First-principles data

Compound & Space group & System & Theory & Remark & Result \\
\hline
ZnO & P4/mmm, No. 123 & -3% biaxial (001) strain at constant perpendicular cell length & LDA & - & energy relative to the unstrained structure 50.07 meV/atom; mean biaxial stress (tension positive) -21.74 GPa \\
WSSe & P-6m2 & -2% biaxial strain in the (0001) plane & SevenNet-0+D3(BJ) (machine-learned potential) & - & energy relative to the unstrained structure 11.86 meV/atom; mean biaxial stress (tension positive) -5.121 GPa \\
Pt2GeSi & Pmn21, No. 31 & biaxially strained by +2% in the (010) plane & PW91 & doubtful: it includes the strain energy of another functional's geometry & energy relative to the unstrained structure -2.419 meV/atom \\
MnFeIn4O8 & F-43m, No. 216 & biaxially strained by -1% in the (001) plane & MACE-MPA-0 (machine-learned potential) & not the ground state & energy relative to the unstrained structure 1.494 meV/atom; mean biaxial stress (tension positive) -1.747 GPa \\
O3-LiCoO2 & - & biaxially strained by -0.5% in the (11-20) plane & GGA-PBEsol & - & energy relative to the unstrained structure 0.526 meV/atom; mean biaxial stress (tension positive) -1.653 GPa \\
Sn4SSe2Te & Pmmm, No. 47 & +6.75% [001]/[010] shear strain & SevenNet-0 (machine-learned potential) & - & energy relative to the unstrained structure 1.542 meV/atom; stress in shear 0.401 GPa \\
CdHgZnS3 & P3m1, No. 156 & +4.5% [1-100]/[11-20] shear strain & Stillinger-Weber (force field) & - & energy relative to the unstrained structure 5.427 meV/atom; stress in shear 1.667 GPa \\
HfZrO4 & Cmmm, No. 65 & +4.5% [100]/[010] shear strain & SevenNet-l3i5+D3(BJ) (machine-learned potential) & - & energy relative to the unstrained structure 2.581 meV/atom; stress in shear 1.433 GPa \\
Ag & R-3m, No. 166 & ε = +3% along [1-100], all other strain components zero & LDA & doubtful & energy relative to the unstrained structure 8.522 meV/atom \\
W2MoO9 & Cmmm, No. 65 & biaxially strained by +4.5% in the (001) plane & PET-OMat-S (machine-learned potential) & - & energy relative to the unstrained structure 76.19 meV/atom; mean biaxial stress (tension positive) 15.98 GPa \\
monoclinic ZrO2 & - & biaxially strained by +1.5% in the (001) plane & rigid-ion Morse (force field) & - & energy relative to the unstrained structure 8.739 meV/atom; mean biaxial stress (tension positive) 7.840 GPa \\
Al4P2AsSb & Pmm2, No. 25 & -1% strain applied along the [010] axis & GFN1-xTB (tight binding) & - & energy relative to the unstrained structure 0.637 meV/atom; tension-positive uniaxial stress -0.922 GPa \\